First-principles data

With r2SCAN+U and HSE06, we obtain for Cr(BF4)F in C2/c a centre of the most intense infrared absorption band of 1111 cm⁻¹, an intensity of the strongest infrared line of 780 km/mol, an infrared intensity sum of 2777 km/mol and a frequency of the highest polar LO mode of 1210 cm⁻¹.
With r2SCAN+rVV10, we obtain for rock salt barium sulfide in Fm-3m a 1D u_rms(Ba) at 298 K of 0.099 angstrom and a 1D u_rms(S) at 298 K of 0.105 angstrom.